Simulation summary

Task: estimate the ωB97M-V/SMD//B3LYP-D4 result for the aqueous cleavage of the Si-O bond of Si-OH at a corner of the cube Si8O12, whose other corners bear H (a cluster model of SiO2) by water (helped by H3PO4) (3 further explicit waters, etchant at 1 mol/L, associative path) (remark: this method missed its lab check; a structure keeps a stray imaginary mode).
Answer: relative electronic energy of the adduct intermediate (separated reactants set to zero) -5.2 kJ mol⁻¹

Q: What does ωB97M-V/SMD//B3LYP-D4 give for aq. Br₂ oxidation of GaCl₂(H₂O)-AsH₂ (Ga-As bond, GaAs cluster model) (3 further explicit waters, etchant at 1 mol/L, multistep oxidation) (remark: this method missed its lab check; includes the metal's uptake of water; the metal may hold too few waters)?
A: The electronic energy of the intermediate relative to the separated reactants (with the bond whole and no new group other than water on the metal after the oxidant has split) is -236.2 kJ/mol and the electronic energy of the second transition state (Ga–As bond breaking) with respect to the isolated reactants is -235.3 kJ mol⁻¹.

Q: What does ωB97M-V/SMD//B3LYP-D4 give for the aqueous cleavage of the Zn-O bond of Zn(OH)(H2O)2-OIn(OH)2(H2O) (a cluster model of an oxide of In, Ga, Zn or Sn, such as IGZO or ITO) by HF2⁻ (3 further explicit waters, etchant at 1 mol/L, a path on which the metal first binds the new group) (remark: this method missed its lab check; includes the metal's uptake of water; the metal may hold too few waters; forms with a further bridge, which can be much lower, were left out)?
A: The electronic energy, with respect to the isolated reactants, of the intermediate with the bond unbroken and a new group other than H2O bound to the metal centre is -127.7 kJ mol⁻¹, the electronic energy of the second transition state (Zn–O bond breaking) with respect to the isolated reactants is -96.6 kJ mol⁻¹ and the relative electronic energy of the product complex (separated reactants set to zero) is -103.4 kJ mol⁻¹.

Q: What does ωB97M-V/SMD//B3LYP-D4 give for Ge(SiH₃)₃–OH + H₃O⁺(aq) (Ge–O acid hydrolysis, SiGe cluster model) (3 further explicit waters, etchant at 1 mol/L, associative path) (remark: this method missed its lab check; a structure keeps a stray imaginary mode)?
A: The relative electronic energy of the adduct intermediate (separated reactants set to zero) is -44.2 kJ mol⁻¹.